As2TeSeS in P1 by HSE06 → calculated minimum direct energy gap 2.26 eV
Fe3(OH)Cl5 in P31m by r2SCAN+rVV10 → magnetization M 0.00 μB/atom
scheelite europium(III) arsenate by r2SCAN+rVV10 → E_form -2.38 eV/atom
YZr3Co8In4 in Pm-3m by r²SCAN → E_form -0.26 eV/atom
RuBe3 in P6_3/mmc by PBE → magnetization M 0.00 μB/atom
Ta2Pb13Sn2Se3 in P-6m2 by r²SCAN → mean atomic volume 28.2 Å3/atom
orthorhombic silicon diselenide by diffusion Monte Carlo on cohesion (with LDA's fixed nodes, against r2SCAN+rVV10) → DMC correction to the cohesive energy -0.13 eV/atom
beryllium silicon nitride (BeSiN2) in Pmc2_1 by r²SCAN → density ρ 3.26 g/cm3, energy above the lowest-energy combination of other phases -139 meV/atom, cohesive energy per atom 5.91 eV/atom [experiment: BeSiN2 (wurtzite, P63mc): density 3.12 g/cm³ (pycnometric)]
Na2LaFeO6 in P2_1/m by r2SCAN+U → mean atomic volume 12.8 Å3/atom
ThIn in Fd-3m by PBEsol → magnetization M 0.00 μB/atom
potassium trichlorocuprate(II) (KCuCl3) in C2/m by HSE06 → magnetization M 0.00 μB/atom
LiCrV2O4 in P2/c by r2SCAN+U → magnetization M 0.00 μB/atom
Pb8FeSi6O21 in C2/c by r2SCAN+U+rVV10 → E_form -2.19 eV/atom
Yb3SbN in Pm-3m by r²SCAN → E_form -1.32 eV/atom
Fe2CoPd in R-3m by r²SCAN → mean atomic volume 12.7 Å3/atom
Ba4Zn3Ga5 in P-6m2 by r²SCAN → magnetization M 0.04 μB/atom
cubic Rb2KCrF6 by r2SCAN+U → E_form -3.13 eV/atom
Bi2Ti4O11 in C2/m by HSE06 → calculated minimum direct energy gap 3.99 eV
BaCo2Ga3Al6 in P6/mmm by r²SCAN → density ρ 4.90 g/cm3, cohesive energy per atom 3.84 eV/atom, Fermi-level density of states 0.14 per eV per atom
NaLa2Ir in Fm-3m by r²SCAN → mean atomic volume 25.6 Å3/atom
KTl4AgS3 in Cm by r2SCAN+rVV10 → magnetization M 0.00 μB/atom
TbRh3B2 in P6/mmm by PBE → density ρ 10.18 g/cm3, energy above the lowest-energy combination of other phases -4 meV/atom, Fermi-level density of states 0.37 per eV per atom
LiYb2Cl5 in C2/c by r²SCAN → mean atomic volume 21.8 Å3/atom
MnAs8Te in Pc by r²SCAN → E_form -0.07 eV/atom
tetragonal pentatungsten trisilicide by r²SCAN → magnetization M 0.00 μB/atom
CsCdScSe2S in Cmcm by r2SCAN+rVV10 → E_form -1.51 eV/atom
Pd2In3 in P-3m1 by r²SCAN → density ρ 9.27 g/cm3, energy above the lowest-energy combination of other phases -38 meV/atom, cohesive energy per atom 3.63 eV/atom, Fermi-level density of states 0.27 per eV per atom
calcium bromide iodide (CaIBr) in I4/m by r²SCAN → E_form -2.08 eV/atom
Cs10Cu9Cl20 in P-1 by r²SCAN → mean atomic volume 34.1 Å3/atom
TlCo2RuO6 in P312 by r²SCAN → largest site-resolved magnetic moment 1.50 μ_B, μ_0M_s 0.00 T, energy gain of the FM state over the most stable alternative spin configuration -4 meV per magnetic atom
CsAgCl2 in P4/nmm by PBEsol → density ρ 4.31 g/cm3
MnSn2F6 in C2/c by r2SCAN+U → density ρ 3.28 g/cm3, energy above the lowest-energy combination of other phases 44 meV/atom